First-principles data

With r²SCAN, we obtain for tetragonal Ge2Pd7Y (space group I4/mmm, tetragonal) a formation energy per atom of -0.7 eV/atom.